First-principles data

formula, space group, method, shear modulus μ [GPa], E-modulus [GPa]
GaAlTe2, R3m, r2SCAN+rVV10, 17, 42